Computed values

MgCd3S2Se2 (Fmm2), Cl substituting for S, 1 in 8 by DFT (r2SCAN) -> cell length a 8.490 Å, b 8.504 Å, cell parameter along the c axis 11.92 Å, mean distance between the dopant and its 4 nearest neighbours 2.775 Å, volume change per atom 2.033 %